## Ba4AlGa3O10 in Fmm2
MACE-MPA-0 (machine-learned potential) results
remark: without LO-TO splitting
highest Γ-point phonon frequency: 719 cm⁻¹

## Mg2InAl3O8 in R-3m
PET-OMat-S (machine-learned potential) results
remark: without LO-TO splitting
highest Γ-point phonon frequency: 677 cm⁻¹

## La2CoNiSe6 in R-3
r2SCAN results
remark: without LO-TO splitting
highest Γ-point phonon frequency: 205 cm⁻¹

## Ag4TiTe4 in I-42m, -3% biaxial strain in the (110) plane
PBEsol results
remark: without LO-TO splitting
highest Γ-point phonon frequency: 264 cm⁻¹